Computed values

Crystal	Symmetry	Case	Method	Remark	Effective mass of electrons [mₑ]
CuMnO2	P-1, #2	+2% (001) biaxial strain	DFT (PBEsol)	-	0.86
InGa7Se7S	P3m1, #156	at 3 gigapascals	rev-vdW-DF2	-	0.10
KAlSnPbO6	R3, #146	-	mBEEF	-	0.27
LaHfSbO6	P312, #149	-	DFT (PBEsol)	-	0.53
Al2B4N3As3	Amm2, #38	lattice parameters set to Ga2B4N3As3 values	r2SCAN+D3(BJ)	-	0.47
ordered InP0.6As0.4	C2, #5	-	r2SCAN meta-GGA	-	0.05
Mg2C3	Pnnm	-	DFT (PBEsol)	-	0.45
C6Cl4O6Ru2	C2/m, #12	at 2 gigapascals	rVV10	doubtful	2.36
PbZn5Te6	P3m1	-	DFT (PBEsol)	-	0.60
chalcopyrite CuAlSe2	-	+3% (100) biaxial strain	MS-B86bl	-	0.13
Cs4CdIn2Cl12	R-3m, #166	lattice parameters set to Cs4CdBi2Cl12 values	MS0	-	0.40
Pb3CdS3Se	R3m, #160	-	DFT (PBEsol)	-	0.23